Calculated properties

* beta-Ga2O3, Li–H complex (Li(Ga)–H(i)), charge 0, spin 1/2, on the Ga site with 4 O at a mean 1.84 Å, about C1 symmetry, nucleus: Ga with 4 O at 1.82 to 1.89 Å, 1.89 Å from the atom with the most spin: r2SCAN on HSE06 geometries (remark: the sign means little, as η is near 1) e²qQ/h for ⁶⁹Ga -21.3 MHz
* wurtzite GaN, Fe–Li complex (Fe(Ga)–Li(Ga)), charge +1, spin 3, about Cs symmetry, nucleus: Ga with 4 N at 1.93 to 1.96 Å, 3.2 Å from the atom with the most spin, mean of 2 alike, the lower in isotropic coupling's size of 2 such: r2SCAN on HSE06 geometries (remark: may be spin-contaminated) e²qQ/h for ⁶⁹Ga 11.7 MHz, site spin magnetisation (Voronoi-cell integration) 0.005 electrons